DFT results

Task: estimate the PET-OMat-S (machine-learned potential) result for a sheet of WMoSe3Te.
Answer: formation energy per atom -0.50 eV per atom

Task: estimate the DFT (LDA) result for ordered AlSe0.5S0.5 (space group R3m).
Answer: formation energy per atom -0.85 eV per atom

Q: What does DFT-PBE give for ReBC (space group P63mc)?
A: The formation energy per atom is 0.18 eV per atom.

Q: What does DFT-PBE give for NaAuH2O2 (space group Pm) (remark: doubtful: it includes the strain energy of another functional's geometry)?
A: The formation energy per atom is -0.64 eV per atom.

Q: What does AM05 give for tetragonal PbTiO3 (remark: doubtful: it includes the strain energy of another functional's geometry)?
A: The formation energy per atom is -2.30 eV per atom.
As measured, it has a formation enthalpy of -1145.2 kJ/mol (tetragonal, 298 K).

Task: estimate the DFT-r2SCAN result for willemite-II Si3N4 (space group I-43d) (remark: doubtful: it includes the strain energy of another functional's geometry).
Answer: formation energy per atom -1.12 eV per atom
In the lab, Si3N4 (β, P63) shows a formation enthalpy of -827.8 kJ/mol.

Task: estimate the WC result for ordered Sc0.5In0.5N (space group C2) (remark: doubtful: it includes the strain energy of another functional's geometry).
Answer: formation energy per atom -0.92 eV per atom

Q: What does DFT-r2SCAN give for CdFe2O4 (space group I41/amd) (remark: doubtful: it includes the strain energy of another functional's geometry)?
A: The formation energy per atom is -1.52 eV per atom.
In experiments on CdFe2O4 (Fd-3m), the formation enthalpy is -1069.8 kJ/mol.

Q: What does optB88-vdW give for TiSn2S4Se2 (space group P-3m1) (remark: doubtful: it includes the strain energy of another functional's geometry)?
A: The formation energy per atom is -0.73 eV per atom.

Q: What does DFT (LDA) give for PtPdNi2Si2 (space group P3m1)?
A: The formation energy per atom is -0.54 eV per atom.

Task: estimate the r2SCAN+rVV10 result for GeV4C4Sn (space group P3m1) (remark: doubtful: it includes the strain energy of another functional's geometry).
Answer: formation energy per atom 0.16 eV per atom

Q: What does DFT-PBEsol give for Ba2Na2CS (space group P-6m2)?
A: The formation energy per atom is -0.12 eV per atom.

Task: estimate the DFT-PBE result for Sr2V3Ir (space group P63/mmc).
Answer: formation energy per atom 0.38 eV per atom

Q: What does DFT-PBEsol give for Mg3CdSnSiO8 (space group R3m)?
A: The formation energy per atom is -2.25 eV per atom.

Task: estimate the PET-OMat-S (machine-learned potential) result for Zn2Sn2Se3Te3 (space group Cm) (remark: doubtful: it includes the strain energy of another functional's geometry).
Answer: formation energy per atom -0.22 eV per atom

Q: What does DFT-PBEsol give for ordered Ge0.5Si0.5O2 (space group C2)?
A: The formation energy per atom is -2.25 eV per atom.